Task: estimate the PBE result for ordered Mg₀.₃₇₅Zn₀.₆₂₅Te [Pm].
Answer: average volume per atom 33 Å^3/atom

Q: What does LDA give for Bi2SbTe3 [P-3m1]?
A: The average volume per atom is 31 Å^3/atom.

Q: What does PBEsol give for Gd₂CdO₄ [I4/mmm] (under 4 GPa pressure)?
A: The average volume per atom is 14 Å^3/atom.

Task: estimate the WC result for rutile (titanium dioxide) (strained +3.6% in shear between [110] and [001]) (remark: doubtful).
Answer: effective mass of electrons 0.83 m_0
Experimentally, unstrained TiO2 (anatase, I41/amd) has an electron mass of 1 m_e (single crystal).